Calculated properties

We ran r2SCAN meta-GGA on Mg4RhPd2Au (R-3m) (+1% uniaxial strain along [0001]) and found that its lattice constant a is 4.459 Å, its lattice constant c is 22.14 Å, its density is 7.973 g/cm³, its mean distance to the nearest neighbour is 2.709 Å, its shortest distance from Rh to its first shell of neighbours is 2.694 Å and its longest distance from Rh to its first shell of neighbours is 2.714 Å.
We ran PBEsol+DMFT on Fe7Al2 (P-3m1) (+3.6% biaxial strain in the (0001) plane) and found that its largest lasting moment of a d shell in the paramagnet is 2.386 μB and its largest instantaneous moment of a d shell is 2.658 μB.
When H6S2IBr (No. 160) is calculated with rVV10, the elastic constant C44 is 11.58 GPa, the highest zone-centre vibration of the computed cell is 2170 cm⁻¹, the energy of mixing from H3SBr and H3SI in the R3m structure is 3.067 meV/atom and the Poisson's ratio (Hill average) is 0.281.
We ran PET-OMat-S (machine-learned potential) on MgRuZn (No. 74) and found that its volume is 16.1 Å³ per atom.
We ran HSE06 hybrid DFT on Li6Au2IBr3 (No. 5) and found that its electron effective mass is 0.48 electron masses.
When NbV3Ni2 (No. 42) is calculated with DFT (PBEsol), the lowest optical phonon at the zone centre (negative if imaginary) is 134.9 cm⁻¹.
When B3PAsSb (No. 8) is calculated with DFT (PBEsol) (remark: doubtful), the mean electronic relative permittivity is 10.56, the mean lattice thermal conductivity at 300 K is 149.3 W/(m K), the mean lattice thermal conductivity at 300 K with a single isotope of each element is 171.1 W/(m K) and the long-wavelength refractive index (mean over directions) is 3.250.
When BaMg2SeS2 (Immm) (-3% uniaxial strain along [001]) is calculated with optB88-vdW, the calculated band gap is 2.02 eV.
We ran PET-OMat-S (machine-learned potential) on CdAg2SnS4 (I-4) (remark: without LO-TO splitting) and found that its highest zone-center phonon is 309 cm⁻¹.
When FeV2S6 (No. 12) is calculated with rVV10, the density is 3.686 g/cm³, the mean distance to the nearest neighbour is 2.286 Å, the lattice constant a is 14.96 Å, the lattice constant b is 3.235 Å, the lattice constant c is 6.940 Å and the β of the conventional cell is 110.0 °.
We ran optB88-vdW on LuScS2Cl2 (Pmm2) and found that its volume is 24.0 Å³ per atom.
When MgHgO2 (No. 166) is calculated with DFT (PBEsol), the lowest optical phonon at the zone centre (negative if imaginary) is 128.5 cm⁻¹, the mean electronic relative permittivity is 5.399, the mean linear thermal expansion coefficient at 300 K is 11.06 10⁻⁶/K, the thermal expansion coefficient across the c axis at 300 K is 14.73 10⁻⁶/K, the thermal expansion coefficient along the c axis at 300 K is 3.726 10⁻⁶/K and the mean Grüneisen parameter at 300 K is 1.249.
We ran DFT (PBEsol) on Y2PdAl6 (No. 164) and found that its calculated band gap is 0.00 eV.
When Nb2VRh (No. 123) (under biaxial strain of +1.5% in the (001) plane) is calculated with r2SCAN meta-GGA, the volume is 16.0 Å³ per atom.
We ran PET-MAD-S 1.6 (machine-learned potential) on CaHP (No. 62) and found that its volume is 17.7 Å³ per atom.
We ran TASK on Cd5SSe2Te2 (No. 160) and found that its electron effective mass is 0.16 electron masses.